Crystal; Case; Theory; Remark; Xe 3d5/2 core-level binding energy (CLBE, from the surface's pre-adsorption vacuum level, aligned to one measured peak) [eV]
aminated (001)-oriented monoclinic HfO2 with surface densities of 3.8 nm⁻² for bridging NH2 and 3.8 nm⁻² for bridging OH; Xe atom (no bond to the surface) of reacted XeF2 (split into Xe (with no bond to the surface) and 2 × F (on Hf)), coverage 0.95 per nm²; PBEsol ΔSCF on r2SCAN+rVV10 geometries; "its lab check passed, but had no case like this; the surface is metastable, as it has a lower form; other products may be lower"; 674.94